First-principles data

amorphous SiO$_2$ with 4.1×10¹⁴ F atoms/cm², ligand transfer F* + Si(CH3)3(NMe2) → NMe2* + SiF(CH3)3, which hands NMe2 to a top Si atom (originally bonded to 3 O and 1 F), lateral cell area of 1.45 nm² / HSE06-D3(BJ)//r2SCAN+rVV10 (remark: not checked against measurements; one patch of a glass that a learned potential made; the surface is metastable, as it has a lower form) / ΔE$_{ads}$ before reaction (negative if bound): -0.62 eV / overall reaction energy, separated reactants to separated products: -0.38 eV / reaction energy from the separated reactants to the adsorbed products, before desorption: -0.56 eV / E$_{des}$ of the gaseous product: 0.18 eV
AlN(10$\bar{1}$0) with one OH on each top Al and one H on each top N, after adsorption of 8.6 HCl per nm², lateral cell area of 0.93 nm² / r2SCAN+rVV10 (remark: a rebuilt layer, which a real surface needn't reach; from a provisional projection; the starting surface has a lower form) / bond-averaged H-N ICOHP for added H atoms with N coordination number 1: -8.38 eV / average H–N ICOBI of added H atoms coordinated to 1 N: 0.78
CH2C adsorbed on Al/Rh-terminated RhAl(110) precovered with 15.8 Al per nm², 1.01 nm² cell / rev-vdW-DF2 (remark: the surface itself rearranges) / adsorption-induced work function change: -0.02 eV / highest harmonic wavenumber of the adsorbate: 3021 cm-1
beta-Ga$_2$O$_3$ (space group C2/m, #12), hydrogen in an interstitial position next to zirconium incorporated on the gallium sublattice, minimum-energy configuration at every charge state / HSE (remark: not checked against measurements) / defect relaxation volume for q = 0: 12.2 Å³ / strain derivative of the formation energy in charge state 0 under tensile biaxial strain in the (001) plane: -238 meV/% / slope of defect formation energy vs. axial tensile strain, uniaxial stress in the [100] direction, q = 0: -66 meV/%